DFT results

## clean InN(0001)-2×2 with In adatoms, reaction N2H4(g) → N2H3* + H* (dissociative adsorption; N2H3 goes to the In rest atom and H to the In adatom) at an adatom and the nearest rest atom (bare In and bare In), 1.30 nm² cell
r2SCAN+rVV10 results
remark: its electronic state is in doubt
Bader charge on the reacting N atom in the transition state: -0.80 e
Bader charge on the reacting H atom in the transition state: -0.15 e